Q: What does GGA-PBEsol give for O8SSi3 [C2, No. 5]?
A: The average of the 4 shortest interatomic distances from the S site is 1.722 Å.

Q: What does LDA give for Cd4HgMg3S8 [Pm, No. 6]?
A: The average of the 4 shortest interatomic distances from the S site is 2.475 Å.

Task: estimate the r²SCAN result for lanarkite (O5Pb2S).
Answer: average of the 4 shortest interatomic distances from the S site 1.486 Å